Computed values

Calculations on Al₂O₃/Al₀.₂₅Ga₀.₇₅N(0001) interface with a nearby nitrogen vacancy (in Al₀.₂₅Ga₀.₇₅N, 1.5 Å from interface 1 on its Ga face (0001) facing Al₂O₃, bonded to 1 Al and 3 Ga) with HISS (remark: one site in one model; one charge is only metastable; the same calculation in HSE06 missed its lab check) yield an ε(-1/-2) − E_VBM, Al₀.₂₅Ga₀.₇₅N of 4.89 eV and an ε(-2/-3) − E_VBM, Al₀.₂₅Ga₀.₇₅N of 4.89 eV.
With TASK, we obtain for interstitial H near the interface of Si₃N₄ with Al₀.₂₅Ga₀.₇₅N of either polarity (1.7 Å into the amorphous Si3N4 from interface 1, the metal face, (0001), of Al0.25Ga0.75N against Si3N4, bonded to 1 N at charge +1, bonded to 1 Ga at charge -1) (remark: one site in one model; a metastable level in HSE06; the defect moves or rebonds away from this site; the H stays a proton, with its electrons on the stack's own atoms; the same calculation in HSE06 missed its lab check) an ε(+1/0) − E_VBM, Al₀.₂₅Ga₀.₇₅N of 3.18 eV.